| Crystal | Symmetry | System | Theory | Remark | Result |
|---|---|---|---|---|---|
| BaCaCdAsBi | Cmc21, #36 | - | PET-OMAD-S (machine-learned potential) | - | bulk modulus 37 GPa |
| intermetallic Ti3In2 | R-3m, #166 | (0001) slab, slab thickness = 4.9 Å | DFT-PBEsol | - | density of states within about 0.2 eV of the Fermi level 1.246 states/eV per atom; spin polarisation near the Fermi level -21.75 %; largest spin moment on one atom 1.037 μB |
| Ta2CSe2 | C2/m, #12 | - | r2SCAN-L | - | density of states within about 0.4 eV of the Fermi level 0.232 states/eV per atom |
| intermetallic Ni8Cu | I4/mmm, #139 | (110) slab, slab thickness = 20.8 Å | DFT-r2SCAN | - | surface energy 2.6 J/m² |
| intermetallic Fe2Pd8Au | C2/m, #12 | - | DFT-HSE06 | - | magnetic moment 0.9 μB per atom |
| intermetallic Ba2Mg2AlGa | Imma, #74 | - | DFT (LDA) | - | density of states within about 0.4 eV of the Fermi level 0.775 states/eV per atom |
| WSTe | Pmma, #51 | - | HSE06+D3 | - | computed band gap 1.3 eV |
| intermetallic FeCo6Pd | P3m1, #156 | - | DFT-r2SCAN | - | density of states within about 0.2 eV of the Fermi level 0.581 states/eV per atom; spin polarisation near the Fermi level -54.22 %; largest spin moment on one atom 2.890 μB |
| magnesium tantalum oxide MgTa2O6 | P42/mnm, #136 | Au atom occupying a Mg lattice site, 1/4 substitution | DFT-r2SCAN | - | lattice constant a 4.756 Å; lattice constant c 9.296 Å; mean distance from the doped site to its 6 nearest neighbours 2.266 Å; change in volume per atom 2.519 % |
| lithium strontium ruthenium oxide LiSr2RuO6 | Fm-3m, #225 | neutral Sr-site vacancy, pure-element reservoirs, 40-atom supercell | LAK | doubtful: it includes the strain energy of another functional's geometry | formation energy 8.5 eV |
| In3Ge | I4/mmm | - | r2SCAN-L | doubtful: the cell and its end members may not have kept one structure | energy of mixing from In and Ge in the I4/mmm structure 3.357 meV/atom |
| intermetallic Sc8Hf2Zr | P-1, #2 | - | DFT-r2SCAN | - | density of states within about 0.4 eV of the Fermi level 1.465 states/eV per atom |
| CrMoCN | P3m1 | (11-20) surface, 7.0 Å film | DFT-PBEsol | - | density of states within about 0.2 eV of the Fermi level 0.540 states/eV per atom |
| BaPdRhGe2 | I-4m2 | neutral Ge-on-Rh antisite, 25-atom cell | DFT-r2SCAN | - | mean outward shift of the defect site's first shell of neighbours 0.107 Å; largest shift of a host atom 0.116 Å |
| intermetallic MgScHf | P4/nmm, #129 | (100) slab, slab thickness = 11.1 Å | BEEF-vdW | doubtful: it includes the strain energy of another functional's geometry | surface energy 1.4 J/m² |
| Ti6Al2PN | C2/m, #12 | - | DFT-HSE06 | - | computed band gap 0.0 eV |